Computed values

PBEsol on HSE06 geometries run on m-ZrO2, scandium at the zirconium position (Sc_Zr), spin-1/2 center with charge 0 and roughly C1 symmetry (remark: a lower, rearranged state exists) finished: sum of O atomic spin populations = 1.05 electrons, sum of Sc atomic spin populations = -0.01 electrons, sum of Zr atomic spin populations = -0.04 electrons
ωB97M-V/SMD//B3LYP-D4 with 12 explicit outer waters run on aqueous [Cd(C2H3N3)2(H2O)4]²⁺, octahedral, singlet, ligand bound by 2 ring N, protonated at ring N ×2; ligand, in any protonation state: 1,2,4-triazole finished: total charge on the outer waters from IAO population analysis = 0.37 e